Computed values

Q: What does r²SCAN give for an interstitial B atom in 4H-SiC (4H polytype, charge +2, C3v symmetry, atom: the defect's B, with 3 C and 3 Si as neighbours)?
A: The on-site force constant (stiffest axis, with all other atoms held) is 17.9 eV/Å², the on-site force constant (middle axis, with all other atoms held) is 17.7 eV/Å² and the on-site force constant (softest axis, with all other atoms held) is 7.17 eV/Å².

Task: estimate the r²SCAN result for the Au–O complex (Au_{Si}–O_{i}) in diamond cubic Si (charge 0, Cs symmetry, atom: the defect's O, with 2 Si as neighbours).
Answer: on-site force constant (stiffest axis, with all other atoms held) 55.7 eV/Å², on-site force constant (middle axis, with all other atoms held) 2.90 eV/Å² and on-site force constant (softest axis, with all other atoms held) 1.42 eV/Å²

Q: What does r²SCAN give for the C–Li complex (C_{Si}–Li_{i}) in alpha-quartz SiO2 (charge 0, C1 symmetry, atom: the defect's C, with 3 O as neighbours)?
A: The on-site force constant (stiffest axis, with all other atoms held) is 50.5 eV/Å², the on-site force constant (middle axis, with all other atoms held) is 38.2 eV/Å² and the on-site force constant (softest axis, with all other atoms held) is 22.1 eV/Å².

Task: estimate the r²SCAN result for the C–Si complex (C_{O}–Si_{Hf}) in baddeleyite-type HfO2 (charge -2, at a 4-fold site of O, C1 symmetry, atom: the defect's C, with 1 Si, 3 Hf and 4 O as neighbours).
Answer: on-site force constant (stiffest axis, with all other atoms held) 27.1 eV/Å², on-site force constant (middle axis, with all other atoms held) 15.1 eV/Å² and on-site force constant (softest axis, with all other atoms held) 12.3 eV/Å²